ωB97X-D3(BJ) predicts that the post-reaction complex for the gas-phase ligand metathesis WBr5 + GeH4 → WHBr4 + GeH3Br (S = 1/2) has a r(Ge–Br) for the bond made in the reaction of 2.34 Å and a Ge-Br Mayer bond order (bond formed by the reaction) of 0.87.